LiVMoO6 (space group P2, No. 3) by r2SCAN+U -> magnetic moment 0.00 μB per atom